diamond-cubic germanium in Fd-3m, Cr in an interstitial position, 1 × 10^20 defects per cm^3, each with charge +1 and 5 unpaired electrons, no phonon scattering by free carriers
functional: r2SCAN + T-matrix and Boltzmann transport
remark: this method missed its lab check on dopants that give free carriers; leaves out scattering by the defect's spin or reorientation
suppression of the phonon thermal conductivity at 300 K: 37 %
excess thermal resistivity at 300 K: 9.6 m K/kW

zinc-blende InAs in F-43m, Bi on As's site, neutral, 1e20 defects/cm³
functional: PBEsol (partly with r2SCAN force constants) + T-matrix and Boltzmann transport
remark: the same calculation in r2SCAN missed its lab check; the host's gap nearly or wholly closes in this functional
suppression of the phonon thermal conductivity at 300 K: 42 %
excess thermal resistivity at 300 K: 35 m K/kW

ZB gallium arsenide, Zr-on-Ga substitution, uncharged, spin moment 1 μB per defect, 1e20 defects per cm³
functional: HSE06 (partly with r2SCAN force constants) + T-matrix and Boltzmann transport
remark: the same calculation in r2SCAN missed its lab check; leaves out scattering by the defect's spin or reorientation; from a small supercell, whose images affect the defect strongly
suppression of the phonon thermal conductivity at 300 K: 56 %
excess thermal resistivity at 300 K: 27 m K/kW

3C-silicon carbide, Pt-on-Si substitution, 1 × 10²⁰ cm⁻³ defects in the +1 charge state, 1 unpaired electron each, excluding scattering by free carriers
functional: r2SCAN + T-matrix and Boltzmann transport
remark: this method missed its lab check on dopants that give free carriers; the defect's scattering is probably a little low; leaves out scattering by the defect's spin or reorientation; rough, as its electronic state depends on the k-points; sensitive to a small gap between the defect's levels
suppression of the phonon thermal conductivity at 300 K: 82 %
excess thermal resistivity at 300 K: 9.2 m K/kW

α-gallium nitride, Co-on-Ga substitution, q = +2, defect density 1×10²⁰ cm⁻³, without phonon-carrier scattering, orientational average
functional: HSE06 (partly with r2SCAN force constants) + T-matrix and Boltzmann transport
remark: the same calculation in r2SCAN missed its lab check on dopants that give free carriers; the defect's scattering is probably a little low; the change in the bonds probably reaches beyond the atoms calculated; from a small supercell, whose images affect the defect strongly
suppression of the phonon thermal conductivity at 300 K: 33 %
excess thermal resistivity at 300 K: 2.0 m K/kW

wurtzite zinc oxide, Ba-on-Zn substitution, isotropic average, with 1e20 neutral defects per cm³
functional: r2SCAN + T-matrix and Boltzmann transport
remark: this method missed its lab check; may not be converged in the phonon mesh
suppression of the phonon thermal conductivity at 300 K: 47 %
excess thermal resistivity at 300 K: 18 m K/kW

α-Ga2O3 in R-3c, C on O's site, charge -1, 1 unpaired electron, no free-carrier scattering, 1e20 defects/cm³, averaged over directions
functional: PBEsol (partly with r2SCAN force constants) + T-matrix and Boltzmann transport
remark: the same calculation in r2SCAN missed its lab check on dopants that give free carriers; the defect's scattering is probably a little low; leaves out scattering by the defect's spin or reorientation; the change in the bonds probably reaches beyond the atoms calculated
suppression of the phonon thermal conductivity at 300 K: 5.5 %
excess thermal resistivity at 300 K: 3.9 m K/kW

ZnInGaO4 (indium gallium zinc oxide) in R3m, Br-on-O substitution, ordered model, O site with 1 Ga and 3 Zn neighbors, q = +1, defect density 1e20 cm⁻³, without phonon-carrier scattering, isotropic average
functional: PBEsol (partly with r2SCAN force constants) + T-matrix and Boltzmann transport
remark: the same calculation in r2SCAN missed its lab check on dopants that give free carriers; the defect's scattering is probably a little low; the real, disordered material conducts heat much less well; probably a little high, from the phonon mesh
suppression of the phonon thermal conductivity at 300 K: 23 %
excess thermal resistivity at 300 K: 13 m K/kW